First-principles data

When a Zn atom (bonded to 4 O; 3.26 Å from the defect) at an O vacancy holding one H (charge -1; as H on metal; the missing O was bonded to 2 Ga and 2 Zn; nearest metals Ga at 1.8 Å, Zn at 2.2 Å, Ga at 2.4 Å, Zn at 3.3 Å and Ga at 3.6 Å) in amorphous 1:3:2 indium-gallium-zinc oxide is calculated with r2SCAN (remark: not checked against measurements; a learned potential made the glass; metals trap two of the electrons, and in HSE06 such forms are almost never as stable as charge +1; without the cell's charged background, about 0.2 eV higher per unit of positive charge; with the core hole its sign may differ), the ΔEB(Zn 1s, initial state) with respect to the pristine-film Zn average is -0.47 eV and the initial-state Zn 1s core-level shift (CLS) from the same atom's binding energy in the pristine structure is -0.28 eV.

We ran r2SCAN+rVV10 on the reaction O-AlMe2* + O3 → O-AlMe(OOOMe)* (oxidant's insertion; following O-H* + AlMe3 → O-AlMe2* + CH4; the grafted Al is bonded to one O and one OH of the surface) on α-cristobalite SiO₂(101) with 4.9 single Si-OH groups per nm² (1.63 nm² slab cell) and found that its ΔE_ZPE of the TS with respect to the separated reactants is -0.03 eV and its zero-point vibrational energy (ZPVE) correction to the reaction energy of the product relative to the separated reactants is 0.16 eV.

We ran r2SCAN on a substitutional Ge atom neighboring an interstitial Cu atom in diamond cubic Si in No. 227 (spin magnetic moments of 0 and 1 μB in charge states +1 and 0, respectively) (remark: depends on the cell's size; such values missed their lab check) and found that its PL band width W(0 K) for electron capture by the +1 state is 0.04 eV and its FWHM at 0 K of the luminescence from hole capture by a centre of charge 0 is 0.04 eV.

When a Ge-on-Zr substitution neighboring a missing O atom in monoclinic ZrO₂ (charge -1, spin 1/2, on the O site with 3 Zr at a mean 2.09 Å, about C1 symmetry, nucleus: Zr with 6 O at 2.03 to 2.19 Å, 3.5 Å from the atom with the most spin) is calculated with PBEsol on HSE06 geometries (remark: the isotropic part lacks core polarization), the ⁹¹Zr dipolar hyperfine term T (A∥ = a_iso + 2T) is -5.02 MHz.

When an interstitial P atom in corundum (Al₂O₃) (charge state +3) is calculated with PBEsol (partly with r2SCAN force constants) + T-matrix (remark: not checked against measurements; the defect's scattering is probably a little low; a charged defect's resonance can depend on the cell's size), the lowest phonon resonance frequency (sharp or broad resonance) in the scattering phase shifts is 6.0 THz.

When orthorhombic NiSi in No. 62 (MnP prototype, b < a < c setting, isotropic in-plane tensile strain in (010), perpendicular direction free to relax) is calculated with r2SCAN, the d_min(Si-Si) at the first peak of stress, over neighbour pairs of the unstrained structure is 2.63 Å and the longest Si–Si separation at the first stress peak, for pairs that are neighbours in the unstrained lattice is 2.63 Å.

We ran r2SCAN+rVV10//rev-vdW-DF2 on the reaction HfH(NH2)Cl2* → HfH(NH2)Cl* + Cl* on Hf/N-terminated HfN(100) (remark: the same calculation in rev-vdW-DF2 missed its lab check) and found that its transition-state energy relative to the adsorbed reactant is 0.92 eV.

When an Ir-on-Ga substitution in CuAu-ordered Ga₀.₅Al₀.₅As in No. 115 (chemically ordered alloy) is calculated with r2SCAN with HSE06 band edges (remark: a charge may not be stable), the highest thermodynamically stable charge state is 2 e.

We ran r2SCAN+rVV10 on w-ZnO:Cd with Cd at 8.33% of cation sites (Zn₄₄Cd₄O₄₈ SQS (one configuration), (0001) film strained biaxially by -1%, homogeneous +P to -P or reverse switching through the layered hexagonal structure) and found that its saddle-point volume per cation site is 21.55 Å^3, its (c/a)_TS is 1.485 and its calculated electronic band gap (at the transition state) is 1.44 eV.

We ran r2SCAN+rVV10//rev-vdW-DF2 on the CHC(O)O/Ir(100) adsorption system (remark: the same calculation in rev-vdW-DF2 missed its lab check) and found that its E_form (ref. CH₄(g), H₂O(g), H₂(g)) is 2.37 eV.

When a Sc-on-B substitution in zinc blende BAs is calculated with HSE06 (remark: less sure for a partly filled d or f shell), the ε(+/0) − Ev is 0.18 eV and the Ec − ε(+/0) is 1.65 eV.

We ran PBE0-D3(BJ)/SMD//B3LYP-D4 on the aqueous cleavage of the Si-N bond of the silicon oxynitride cluster model Si(OSiH₃)₂(NH₂)-NHSiH₃ by two HF (3 more waters included explicitly, 1 mol dm⁻³ etchant with its components already associated, proceeds associatively) (remark: this method missed its lab check) and found that its ΔGPC relative to isolated reactants (T = 25 °C) is -51.9 kJ mol⁻¹.

When gaseous Co(CO)(NO)(SMe2) (name: carbonyl(dimethyl sulfide)(nitrosyl)cobalt) is calculated with G0W0@ωB97X-D3(BJ)//ωB97X-D3(BJ) (remark: not checked against measurements; spin-contaminated), the ionisation energy of occupied level 19, counted from the highest, degenerate levels grouped is 15.2 eV, the ionisation energy of occupied level 20, counted from the highest, degenerate levels grouped is 15.4 eV, the ionisation energy of occupied level 21, counted from the highest, degenerate levels grouped is 15.5 eV, the ionisation energy of occupied level 22, counted from the highest, degenerate levels grouped is 15.5 eV, the ionisation energy of occupied level 23, counted from the highest, degenerate levels grouped is 15.6 eV and the ionisation energy of occupied level 24, counted from the highest, degenerate levels grouped is 16.1 eV.

When wurtzite ZnO with Li on 4.17% of the cation sites and compensating vacancies on 2.08% of the O sites (stress-free, single Zn₄₆Li₂O₄₇ special quasirandom structure, collective polarization reversal through the hexagonal-BN-like intermediate) is calculated with PBEsol (remark: not checked against measurements), the ferroelectric switching barrier is 101.8 meV per formula unit, the energy of the polarization-reversed state with respect to the starting state, for a fixed dopant arrangement is 0.2 meV per formula unit and the spontaneous polarization Ps (half the switched charge along c) is 82.7 μC/cm2.

When a C vacancy near the SiO₂/4H-SiC(1-100) interface (2.1 Å into the 4H-SiC from interface 2, at a site bonded to 4 Si, Fermi level at the VBM of 4H-SiC, against graphite) is calculated with HISS (remark: one site in one model; not checked against measurements), the formation energy (q = 0) is 5.10 eV, the formation energy (q = -1) is 8.09 eV and the formation energy (q = -2) is 11.37 eV.

When a Cr-on-Si substitution in 3C-SiC in No. 216 (3C polytype, charge +1, spin 1/2, about D2d symmetry, nucleus: C with 4 Si at 1.88 to 1.90 Å, 4.74 Å from the atom with the most spin, mean of 4 alike) is calculated with PBEsol on HSE06 geometries, the isotropic HFCC for ¹³C is -0.45 MHz, the dipolar part of the ¹³C hyperfine interaction, (A∥ − A_iso)/2 is -0.35 MHz and the net unpaired spin inside the atomic Voronoi polyhedron is -0.005 electrons.